Relaxed structures from a DFT study of Ga on As's site at the As core of the perfect 60° dislocation in GaAs (F-43m)

They can include metastable forms and reference structures, such as a clean host or a free molecule. Learned potentials proposed many of the starting structures, and made any amorphous part.

The defect in the dipole's cell (As287Ga289), relaxed in r2SCAN:
576
Lattice="18.9511 -19.7375 -0.8986 22.6495 19.7375 0.508 0 0 16.0337" pbc="T T T"
As 24.824 -0.432 -0.226
As 23.015 -3.705 0.015
Ga 18.336 -2.885 0.001
Ga 25.32 -2.868 0.017
Ga 23.18 -6.168 0.143
As 16.1 -3.758 0.083
As 20.643 -16.868 0.204
Ga 23.028 -16.045 0.197
As 23.205 -13.571 0.232
Ga 25.571 -12.772 0.248
As 25.608 -10.275 0.232
Ga 20.932 -9.456 0.221
As 20.876 -6.994 0.163
As 27.958 -6.915 0.208
Ga 16.269 -6.199 0.222
As 30.335 -3.432 0.19
Ga 16.124 -16.038 0.266
As 16.282 -13.583 0.324
Ga 18.588 -12.746 0.263
As 18.628 -10.288 0.265
Ga 27.948 -9.434 0.273
Ga 30.298 -5.987 0.274
Ga 14.072 -9.48 0.384
As 14.012 -7.057 0.39
Ga 11.621 -2.992 0.429
As 11.083 -0.611 0.387
As 11.79 -10.293 0.509
Ga 32.875 -2.737 0.495
Ga 9.476 -6.373 0.621
As 7.163 -7.056 0.721
As 9.461 -3.993 0.749
As 40.417 -0.44 0.661
As 33.5 -0.318 0.738
Ga 35.911 0.444 0.693
As 36.462 2.866 0.836
Ga 5.102 -2.939 0.864
Ga 7.925 0.208 1.023
Ga 1.188 0.435 1.043
Ga 32.141 3.968 1.007
Ga 34.45 7.04 0.959
As 5.576 -0.557 1.054
Ga 8.127 2.591 1.117
As 29.905 3.109 1.142
As 32.137 6.356 1.059
Ga 27.568 7.074 1.24
Ga 29.819 10.277 1.162
Ga 12.009 3.723 1.33
As 11.345 6.094 1.262
Ga 13.711 6.981 1.337
As 13.674 9.483 1.28
As 27.526 9.492 1.256
Ga 25.314 13.555 1.337
Ga 25.45 3.743 1.413
As 18.416 6.154 1.413
As 25.319 6.187 1.354
Ga 20.721 6.981 1.406
As 20.669 9.439 1.378
Ga 16.023 10.289 1.352
Ga 22.972 10.27 1.351
As 23.013 12.72 1.379
As 16.068 12.772 1.356
Ga 18.429 13.561 1.397
As 25.451 15.994 1.415
As 14.461 -0.552 1.543
As 16.276 2.837 1.477
As 23.216 2.86 1.507
Ga 18.577 3.689 1.499
As 18.617 16.023 1.458
Ga 20.991 16.862 1.464
Ga 16.688 0.383 1.673
Ga 23.622 0.422 1.735
As 21.366 -0.44 1.754
As 28.274 -0.356 1.775
As 19.521 -3.718 2.026
Ga 21.795 -2.881 1.989
As 26.603 -3.653 2.065
Ga 14.932 -2.944 2.072
Ga 28.947 -2.768 2.123
Ga 30.269 0.905 2.068
Ga 19.539 -16.029 2.217
Ga 22.053 -12.741 2.234
As 22.098 -10.272 2.227
Ga 24.424 -9.448 2.224
As 17.423 -7.016 2.226
As 24.388 -6.972 2.162
Ga 19.7 -6.174 2.159
Ga 26.714 -6.133 2.188
As 17.2 -16.886 2.256
As 19.719 -13.569 2.258
Ga 15.187 -12.731 2.343
As 29.126 -10.298 2.299
Ga 17.488 -9.463 2.274
As 31.478 -6.876 2.311
As 15.203 -10.296 2.373
Ga 12.868 -6.262 2.41
As 12.742 -3.847 2.398
Ga 10.644 -9.526 2.537
Ga 33.856 -6.116 2.457
As 34.013 -3.633 2.506
As 10.616 -7.13 2.596
Ga 36.449 -2.861 2.569
As 36.966 -0.433 2.686
Ga 39.348 0.42 2.675
Ga 6.078 -6.218 2.755
As 6.151 -3.793 2.846
Ga 8.455 -3.103 2.807
Ga 32.57 0.73 2.787
Ga 35.465 3.787 2.86
As 35.545 6.208 2.941
As 2.249 -0.424 3.046
As 33.174 3.084 2.98
As 9.039 -0.741 3.06
Ga 4.627 0.429 3.066
As 5.218 2.848 3.095
Ga 31.002 7.113 3.087
As 30.969 9.513 3.144
Ga 7.759 3.669 3.206
Ga 28.764 3.904 3.164
As 7.768 6.154 3.194
As 28.723 6.31 3.226
Ga 10.135 6.918 3.282
As 24.117 9.453 3.348
Ga 12.492 10.336 3.269
Ga 26.399 10.301 3.278
As 26.426 12.733 3.325
Ga 13.166 0.189 3.433
As 12.771 2.709 3.413
As 26.601 2.914 3.424
As 14.906 6.138 3.371
As 21.89 6.16 3.416
Ga 17.232 6.98 3.406
Ga 24.169 7.006 3.363
As 17.19 9.454 3.367
Ga 19.518 10.268 3.383
As 19.572 12.731 3.4
Ga 21.9 13.562 3.395
Ga 24.42 16.882 3.44
As 19.778 2.859 3.53
Ga 15.086 3.654 3.478
Ga 22.05 3.705 3.497
As 22.086 16.019 3.46
As 17.905 -0.447 3.725
Ga 20.165 0.411 3.718
Ga 27.044 0.499 3.726
As 24.824 -0.431 3.783
As 23.014 -3.705 4.023
Ga 18.337 -2.884 4.009
Ga 25.32 -2.868 4.025
Ga 23.179 -6.168 4.15
As 16.101 -3.757 4.095
As 20.638 -16.866 4.216
Ga 23.024 -16.039 4.194
As 23.2 -13.564 4.238
As 25.603 -10.248 4.249
Ga 20.932 -9.455 4.228
As 20.875 -6.993 4.171
As 27.958 -6.911 4.218
Ga 16.269 -6.198 4.231
As 30.336 -3.429 4.199
Ga 16.125 -16.037 4.273
As 16.282 -13.583 4.332
Ga 18.587 -12.744 4.268
Ga 25.555 -12.733 4.274
As 18.628 -10.288 4.272
Ga 27.951 -9.427 4.285
Ga 30.299 -5.984 4.284
Ga 14.072 -9.48 4.391
As 14.012 -7.057 4.396
Ga 11.639 -3.02 4.429
As 11.124 -0.644 4.374
As 11.79 -10.293 4.517
Ga 32.874 -2.736 4.504
Ga 9.481 -6.384 4.633
As 7.166 -7.059 4.733
As 40.415 -0.44 4.673
As 33.5 -0.318 4.747
Ga 35.911 0.444 4.701
As 9.473 -4.006 4.758
As 36.462 2.865 4.844
Ga 5.168 -2.864 4.874
Ga 32.14 3.969 5.014
Ga 34.45 7.04 4.967
As 5.709 -0.448 5.065
Ga 8.148 0.316 5.05
Ga 1.185 0.437 5.054
As 29.904 3.11 5.15
As 32.137 6.356 5.067
As 8.848 2.742 5.206
Ga 27.568 7.073 5.249
Ga 29.82 10.273 5.172
Ga 11.345 3.479 5.323
As 11.332 6.021 5.28
Ga 13.668 6.937 5.349
As 13.664 9.455 5.29
As 27.527 9.49 5.266
Ga 25.334 13.585 5.345
Ga 25.451 3.743 5.423
As 18.42 6.157 5.425
As 25.32 6.187 5.363
Ga 20.724 6.987 5.416
As 20.676 9.446 5.387
Ga 16.008 10.278 5.362
Ga 22.981 10.282 5.36
As 23.029 12.736 5.388
As 16.064 12.764 5.366
Ga 18.425 13.558 5.407
As 25.5 16.035 5.424
As 16.296 2.835 5.515
As 23.217 2.861 5.518
Ga 18.589 3.694 5.519
As 18.615 16.021 5.468
Ga 20.989 16.862 5.475
As 14.454 -0.546 5.562
Ga 16.687 0.378 5.686
Ga 23.622 0.422 5.745
As 21.366 -0.438 5.763
As 28.273 -0.355 5.783
As 19.52 -3.717 6.035
Ga 21.794 -2.879 5.996
As 26.603 -3.651 6.074
Ga 14.933 -2.937 6.083
Ga 28.947 -2.767 6.131
Ga 30.268 0.905 6.073
Ga 19.533 -16.025 6.226
Ga 22.046 -12.739 6.241
As 22.095 -10.27 6.235
Ga 24.418 -9.436 6.239
As 17.422 -7.015 6.235
As 24.384 -6.963 6.174
Ga 19.699 -6.172 6.167
Ga 26.713 -6.13 6.197
As 17.196 -16.884 6.266
As 19.714 -13.566 6.267
Ga 15.186 -12.73 6.35
As 29.118 -10.309 6.307
Ga 17.487 -9.462 6.281
As 31.475 -6.882 6.318
As 15.202 -10.295 6.38
Ga 12.872 -6.267 6.421
As 12.748 -3.853 6.41
Ga 10.647 -9.531 6.547
Ga 33.852 -6.119 6.465
As 34.01 -3.636 6.515
As 10.621 -7.135 6.608
Ga 36.446 -2.862 6.578
As 36.963 -0.433 6.695
Ga 39.345 0.42 6.685
Ga 6.077 -6.212 6.759
Ga 8.46 -3.104 6.797
Ga 32.568 0.73 6.794
As 6.156 -3.782 6.856
Ga 35.463 3.786 6.866
As 35.546 6.207 6.948
As 2.27 -0.418 7.047
As 33.172 3.083 6.986
As 9.043 -0.735 7.095
Ga 4.655 0.43 7.069
As 5.208 2.861 7.102
Ga 31.003 7.111 7.096
Ga 7.658 3.622 7.167
Ga 28.765 3.904 7.173
As 7.761 6.118 7.174
As 28.724 6.309 7.235
As 30.971 9.511 7.153
As 12.679 2.705 7.335
Ga 10.135 6.9 7.257
Ga 12.487 10.325 7.272
Ga 26.4 10.304 7.285
As 26.428 12.738 7.333
Ga 13.143 0.227 7.441
As 26.602 2.914 7.432
As 14.889 6.127 7.374
As 21.892 6.161 7.425
Ga 17.216 6.971 7.413
Ga 24.17 7.008 7.371
As 17.185 9.447 7.374
As 24.118 9.456 7.356
Ga 19.514 10.266 7.391
As 19.573 12.73 7.407
Ga 21.903 13.564 7.402
Ga 24.432 16.887 7.443
As 19.782 2.859 7.545
Ga 14.995 3.642 7.453
Ga 22.053 3.706 7.509
As 22.095 16.021 7.466
As 17.904 -0.447 7.739
Ga 20.163 0.41 7.728
Ga 27.044 0.5 7.735
As 24.824 -0.43 7.792
As 23.012 -3.699 8.031
Ga 18.338 -2.883 8.019
Ga 25.32 -2.866 8.034
As 16.102 -3.756 8.105
As 20.643 -16.863 8.219
Ga 23.027 -16.032 8.212
As 23.192 -13.561 8.248
As 25.604 -10.266 8.247
Ga 20.928 -9.453 8.237
As 20.874 -6.991 8.18
As 27.956 -6.914 8.225
Ga 16.27 -6.198 8.24
Ga 23.175 -6.159 8.158
As 30.334 -3.432 8.207
Ga 16.115 -16.034 8.279
As 16.278 -13.58 8.34
Ga 25.553 -12.759 8.268
Ga 18.583 -12.741 8.278
As 18.624 -10.285 8.281
Ga 27.948 -9.431 8.289
Ga 30.297 -5.988 8.291
Ga 14.074 -9.482 8.401
As 14.015 -7.06 8.407
Ga 11.641 -3.021 8.436
As 11.13 -0.646 8.399
As 11.794 -10.3 8.525
Ga 32.871 -2.737 8.512
Ga 9.478 -6.377 8.635
As 7.165 -7.055 8.738
As 40.422 -0.439 8.676
Ga 35.906 0.444 8.709
As 9.469 -3.994 8.759
As 33.495 -0.318 8.755
Ga 5.169 -2.863 8.886
As 36.455 2.866 8.851
Ga 32.142 3.966 9.024
Ga 34.453 7.035 8.975
As 5.704 -0.445 9.082
Ga 8.132 0.321 9.082
Ga 1.197 0.438 9.057
As 32.138 6.353 9.075
As 8.822 2.738 9.157
As 29.906 3.108 9.159
Ga 29.82 10.276 9.178
Ga 11.35 3.448 9.294
As 11.318 6.004 9.272
Ga 13.652 6.928 9.35
Ga 27.569 7.074 9.257
As 13.659 9.449 9.296
As 27.528 9.492 9.273
Ga 25.454 3.744 9.432
As 18.414 6.154 9.43
As 25.321 6.187 9.371
Ga 20.72 6.984 9.423
As 20.674 9.444 9.394
Ga 16.004 10.274 9.368
Ga 22.979 10.281 9.368
As 23.029 12.736 9.396
As 16.063 12.761 9.372
Ga 18.424 13.557 9.414
Ga 25.334 13.586 9.354
As 25.501 16.037 9.432
As 16.26 2.835 9.493
As 23.221 2.861 9.526
Ga 18.561 3.69 9.517
As 18.618 16.02 9.474
Ga 20.993 16.863 9.48
As 14.444 -0.543 9.566
Ga 16.673 0.384 9.693
As 21.366 -0.439 9.773
As 28.274 -0.356 9.791
Ga 23.622 0.422 9.754
As 19.52 -3.717 10.046
Ga 21.793 -2.879 10.008
As 26.603 -3.652 10.082
Ga 14.93 -2.932 10.09
Ga 28.947 -2.768 10.139
Ga 30.269 0.904 10.086
Ga 19.521 -16.024 10.223
As 22.094 -10.267 10.242
Ga 24.417 -9.433 10.233
As 17.422 -7.014 10.246
As 24.384 -6.961 10.174
Ga 19.699 -6.173 10.177
Ga 26.713 -6.131 10.204
As 17.188 -16.885 10.266
As 19.711 -13.565 10.273
Ga 22.043 -12.736 10.254
As 29.117 -10.311 10.311
Ga 17.487 -9.461 10.293
As 31.474 -6.883 10.326
Ga 15.187 -12.729 10.362
As 15.202 -10.294 10.393
Ga 12.873 -6.266 10.429
As 12.748 -3.853 10.419
Ga 10.647 -9.533 10.55
Ga 33.852 -6.12 10.471
As 34.01 -3.637 10.521
As 10.621 -7.138 10.606
Ga 36.445 -2.863 10.583
As 36.961 -0.434 10.699
Ga 39.342 0.419 10.685
Ga 6.076 -6.214 10.766
Ga 8.457 -3.106 10.804
Ga 32.57 0.73 10.805
As 6.154 -3.785 10.866
Ga 35.465 3.787 10.878
As 33.173 3.084 10.998
As 35.546 6.208 10.96
As 9.033 -0.737 11.114
As 2.264 -0.419 11.056
Ga 4.645 0.43 11.086
As 5.197 2.86 11.117
Ga 7.648 3.619 11.133
Ga 31.003 7.111 11.102
Ga 28.766 3.902 11.181
As 7.756 6.117 11.175
As 28.724 6.308 11.243
Ga 10.13 6.899 11.243
As 30.971 9.51 11.159
As 12.669 2.704 11.339
Ga 12.486 10.324 11.276
Ga 26.399 10.303 11.293
As 26.427 12.737 11.341
Ga 13.134 0.227 11.448
As 26.603 2.913 11.441
Ga 14.987 3.64 11.447
As 14.886 6.125 11.375
As 21.89 6.16 11.431
Ga 17.214 6.969 11.418
Ga 24.169 7.007 11.379
As 17.183 9.446 11.381
As 24.117 9.455 11.364
Ga 19.513 10.265 11.398
As 19.572 12.729 11.415
Ga 21.902 13.563 11.409
As 19.776 2.858 11.541
Ga 22.049 3.705 11.512
As 22.093 16.02 11.473
Ga 24.43 16.886 11.452
As 17.9 -0.446 11.742
Ga 20.16 0.411 11.736
Ga 27.045 0.498 11.743
As 24.825 -0.432 11.8
As 23.015 -3.706 12.041
Ga 18.334 -2.882 12.027
Ga 25.32 -2.868 12.043
As 16.097 -3.754 12.113
As 20.614 -16.866 12.216
Ga 22.988 -16.035 12.215
As 25.6 -10.244 12.243
Ga 20.932 -9.455 12.247
As 20.875 -6.993 12.189
As 27.958 -6.912 12.233
Ga 16.267 -6.195 12.25
Ga 23.179 -6.169 12.168
As 30.335 -3.431 12.215
Ga 16.124 -16.037 12.29
As 23.193 -13.562 12.254
Ga 18.587 -12.745 12.289
Ga 25.548 -12.728 12.26
As 18.628 -10.288 12.291
Ga 27.949 -9.43 12.294
Ga 30.298 -5.985 12.297
As 16.281 -13.583 12.35
Ga 14.072 -9.478 12.413
As 14.01 -7.054 12.42
Ga 11.637 -3.022 12.445
As 11.123 -0.648 12.412
As 11.79 -10.292 12.536
Ga 32.874 -2.737 12.52
Ga 9.48 -6.394 12.635
As 7.164 -7.063 12.743
As 40.409 -0.441 12.68
Ga 35.911 0.444 12.717
As 9.473 -4.017 12.752
As 33.5 -0.318 12.764
Ga 5.165 -2.868 12.898
As 36.462 2.865 12.862
Ga 32.142 3.969 13.033
Ga 34.451 7.041 12.985
As 5.694 -0.452 13.093
Ga 8.123 0.318 13.106
Ga 1.176 0.435 13.059
As 8.812 2.744 13.119
As 32.137 6.356 13.085
As 29.906 3.11 13.169
Ga 29.819 10.27 13.185
Ga 11.318 3.477 13.269
As 11.324 6.018 13.266
Ga 27.568 7.071 13.264
As 13.661 9.452 13.302
As 27.526 9.488 13.28
Ga 25.451 3.742 13.438
As 18.416 6.155 13.435
As 25.319 6.185 13.378
Ga 13.662 6.933 13.352
Ga 20.721 6.984 13.43
As 20.674 9.444 13.401
Ga 16.006 10.276 13.375
Ga 22.979 10.28 13.375
As 23.027 12.735 13.403
As 16.063 12.762 13.379
Ga 18.423 13.557 13.421
Ga 25.332 13.583 13.362
As 25.497 16.033 13.441
As 16.278 2.832 13.479
As 23.216 2.86 13.532
Ga 18.576 3.691 13.52
As 18.613 16.019 13.48
Ga 20.986 16.86 13.485
As 14.443 -0.54 13.573
Ga 16.676 0.379 13.702
As 21.366 -0.44 13.778
As 28.274 -0.356 13.8
Ga 23.622 0.421 13.76
Ga 21.794 -2.881 14.015
As 19.52 -3.718 14.052
As 26.604 -3.654 14.091
Ga 14.925 -2.931 14.099
Ga 28.948 -2.768 14.148
Ga 30.27 0.905 14.092
Ga 19.535 -16.029 14.243
As 24.388 -6.972 14.189
Ga 19.7 -6.174 14.185
Ga 26.714 -6.133 14.213
As 17.198 -16.886 14.281
As 19.718 -13.569 14.285
Ga 22.052 -12.741 14.265
As 22.097 -10.272 14.253
As 29.122 -10.305 14.322
Ga 17.488 -9.463 14.3
Ga 24.424 -9.448 14.251
As 17.423 -7.016 14.252
As 31.477 -6.879 14.334
Ga 15.187 -12.731 14.369
As 15.203 -10.296 14.399
Ga 12.866 -6.256 14.442
As 12.738 -3.839 14.438
Ga 33.855 -6.117 14.479
As 34.012 -3.635 14.531
Ga 10.644 -9.524 14.563
As 10.615 -7.127 14.622
Ga 36.448 -2.862 14.593
As 36.965 -0.433 14.71
Ga 39.347 0.419 14.699
Ga 6.073 -6.225 14.77
Ga 8.461 -3.14 14.795
Ga 32.57 0.73 14.812
As 6.15 -3.802 14.871
Ga 35.466 3.787 14.886
As 33.174 3.084 15.005
As 35.546 6.208 14.967
As 8.996 -0.785 15.117
As 2.238 -0.426 15.057
Ga 4.609 0.425 15.084
As 5.164 2.851 15.096
Ga 7.648 3.656 15.083
As 7.751 6.149 15.148
Ga 31.002 7.113 15.112
Ga 28.765 3.904 15.19
Ga 10.122 6.907 15.22
As 30.969 9.513 15.169
As 12.718 2.701 15.297
As 28.723 6.31 15.252
Ga 12.489 10.331 15.28
Ga 26.397 10.297 15.3
As 26.422 12.729 15.349
As 26.601 2.914 15.449
Ga 15.054 3.649 15.442
As 14.898 6.135 15.382
As 21.889 6.159 15.439
Ga 17.227 6.975 15.426
Ga 24.168 7.004 15.386
As 17.187 9.45 15.388
As 24.115 9.451 15.372
Ga 19.516 10.266 15.406
As 19.57 12.729 15.422
Ga 21.898 13.561 15.416
Ga 13.14 0.193 15.475
Ga 22.049 3.704 15.521
As 22.083 16.017 15.479
Ga 24.416 16.88 15.456
As 19.776 2.858 15.551
As 17.905 -0.448 15.749
Ga 20.165 0.41 15.742
Ga 27.044 0.499 15.752
